First-principles data

| Compound | System | Method | Remark | Result |
|---|---|---|---|---|
| gaseous Al(PH3) | name: (phosphine)aluminium | binary-encounter-Bethe (BEB) theory on G0W0 levels//ωB97X-D3(BJ) | not checked against measurements | total electron impact ionisation cross-section at 8 eV 1.23 Å²; total electron impact ionisation cross-section at 10 eV 2.51 Å²; total electron impact ionisation cross-section at 12 eV 3.69 Å²; total electron impact ionisation cross-section at 15 eV 5.30 Å²; total electron impact ionisation cross-section at 20 eV 7.62 Å²; total electron impact ionisation cross-section at 30 eV 9.89 Å² |
| gaseous Sn(vinyl)3 | name: trivinyltin | binary-encounter-Bethe (BEB) theory on G0W0 levels//ωB97X-D3(BJ) | not checked against measurements | total electron impact ionisation cross-section at 8 eV 0.0881 Å²; total electron impact ionisation cross-section at 10 eV 0.462 Å²; total electron impact ionisation cross-section at 12 eV 1.95 Å²; total electron impact ionisation cross-section at 15 eV 4.54 Å²; total electron impact ionisation cross-section at 20 eV 9.19 Å²; total electron impact ionisation cross-section at 30 eV 15.6 Å² |
| gaseous Fe(CO)4(N2) | name: tetracarbonyl(dinitrogen)iron | binary-encounter-Bethe (BEB) theory on Hartree-Fock orbitals with an ωB97M-V threshold | not checked against measurements; its ionization threshold is unsure | total electron impact ionisation cross-section at 8 eV 0.0191 Å²; total electron impact ionisation cross-section at 10 eV 0.398 Å²; total electron impact ionisation cross-section at 12 eV 0.765 Å²; total electron impact ionisation cross-section at 15 eV 1.32 Å²; total electron impact ionisation cross-section at 20 eV 2.99 Å²; total electron impact ionisation cross-section at 30 eV 7.77 Å² |
| gaseous MoCpF | name: (cyclopentadienyl)fluoromolybdenum | binary-encounter-Bethe (BEB) theory on G0W0 levels//ωB97X-D3(BJ) | not checked against measurements | total electron impact ionisation cross-section at 8 eV 0.392 Å²; total electron impact ionisation cross-section at 10 eV 1.30 Å²; total electron impact ionisation cross-section at 12 eV 2.57 Å²; total electron impact ionisation cross-section at 15 eV 4.58 Å²; total electron impact ionisation cross-section at 20 eV 8.43 Å²; total electron impact ionisation cross-section at 30 eV 13.9 Å² |
| gaseous Mo(dmae)2 | name: bis(2-dimethylaminoethoxo)molybdenum | binary-encounter-Bethe (BEB) theory on G0W0 levels//ωB97X-D3(BJ) | not checked against measurements; a ground state's spin is unsure | total electron impact ionisation cross-section at 8 eV 0.960 Å²; total electron impact ionisation cross-section at 10 eV 2.55 Å²; total electron impact ionisation cross-section at 12 eV 4.69 Å²; total electron impact ionisation cross-section at 15 eV 8.74 Å²; total electron impact ionisation cross-section at 20 eV 17.0 Å²; total electron impact ionisation cross-section at 30 eV 28.9 Å² |
| gaseous TiMe2 | name: dimethyltitanium | binary-encounter-Bethe (BEB) theory on G0W0 levels//ωB97X-D3(BJ) | not checked against measurements | total electron impact ionisation cross-section at 8 eV 0.136 Å²; total electron impact ionisation cross-section at 10 eV 0.676 Å²; total electron impact ionisation cross-section at 12 eV 1.55 Å²; total electron impact ionisation cross-section at 15 eV 3.18 Å²; total electron impact ionisation cross-section at 20 eV 5.90 Å²; total electron impact ionisation cross-section at 30 eV 9.32 Å² |
| gaseous P(iPr)3 | name: triisopropylphosphine | binary-encounter-Bethe (BEB) theory on Hartree-Fock orbitals with an ωB97M-V threshold | not checked against measurements | total electron impact ionisation cross-section at 8 eV 0.0228 Å²; total electron impact ionisation cross-section at 10 eV 0.626 Å²; total electron impact ionisation cross-section at 12 eV 1.37 Å²; total electron impact ionisation cross-section at 15 eV 3.56 Å²; total electron impact ionisation cross-section at 20 eV 9.69 Å²; total electron impact ionisation cross-section at 30 eV 18.8 Å² |
| gaseous Co(MeCp)(chd) | name: (1,3-cyclohexadiene)(methylcyclopentadienyl)cobalt | binary-encounter-Bethe (BEB) theory on Hartree-Fock orbitals with an ωB97M-V threshold | not checked against measurements; its ionization threshold is unsure | total electron impact ionisation cross-section at 8 eV 0.204 Å²; total electron impact ionisation cross-section at 10 eV 1.05 Å²; total electron impact ionisation cross-section at 12 eV 2.33 Å²; total electron impact ionisation cross-section at 15 eV 4.81 Å²; total electron impact ionisation cross-section at 20 eV 10.3 Å²; total electron impact ionisation cross-section at 30 eV 19.1 Å² |
| gaseous SnCp2 | name: bis(cyclopentadienyl)tin | binary-encounter-Bethe (BEB) theory on G0W0 levels//ωB97X-D3(BJ) | not checked against measurements | total electron impact ionisation cross-section at 8 eV 0.0206 Å²; total electron impact ionisation cross-section at 10 eV 1.44 Å²; total electron impact ionisation cross-section at 12 eV 3.50 Å²; total electron impact ionisation cross-section at 15 eV 7.18 Å²; total electron impact ionisation cross-section at 20 eV 13.6 Å²; total electron impact ionisation cross-section at 30 eV 22.5 Å² |
| gaseous TiCp(OH)2 | name: (cyclopentadienyl)dihydroxotitanium | binary-encounter-Bethe (BEB) theory on Hartree-Fock orbitals with an ωB97M-V threshold | not checked against measurements | total electron impact ionisation cross-section at 8 eV 0.0610 Å²; total electron impact ionisation cross-section at 10 eV 0.366 Å²; total electron impact ionisation cross-section at 12 eV 1.11 Å²; total electron impact ionisation cross-section at 15 eV 2.54 Å²; total electron impact ionisation cross-section at 20 eV 5.94 Å² |
| gaseous ScF2 | name: scandium difluoride | binary-encounter-Bethe (BEB) theory on G0W0 levels//ωB97X-D3(BJ) | not checked against measurements | total electron impact ionisation cross-section at 8 eV 0.153 Å²; total electron impact ionisation cross-section at 10 eV 0.462 Å²; total electron impact ionisation cross-section at 12 eV 0.722 Å²; total electron impact ionisation cross-section at 15 eV 1.13 Å²; total electron impact ionisation cross-section at 20 eV 2.36 Å²; total electron impact ionisation cross-section at 30 eV 4.01 Å² |
| gaseous Ru(CO)2(CNMe) | name: dicarbonyl(methyl isocyanide)ruthenium | binary-encounter-Bethe (BEB) theory on G0W0 levels//ωB97X-D3(BJ) | not checked against measurements | total electron impact ionisation cross-section at 8 eV 0.551 Å²; total electron impact ionisation cross-section at 10 eV 1.85 Å²; total electron impact ionisation cross-section at 12 eV 3.10 Å²; total electron impact ionisation cross-section at 15 eV 5.01 Å²; total electron impact ionisation cross-section at 20 eV 9.05 Å²; total electron impact ionisation cross-section at 30 eV 14.9 Å² |